First-principles data

Formula  Case  Functional  Bond length between Ce and the ligand N atom [Å]  Shortest Ce–OH2 bond length [Å]  Maximum Ce–O distance to coordinated water [Å]
[Ce(NCS)(H$_{2}$O)$_{7}$]²⁺(aq)  dodecahedral, doublet, ligand bound by 1 N; ligand, in any protonation state: thiocyanate  B3LYP-D4/C-PCM with no outer waters  2.502  2.555  2.594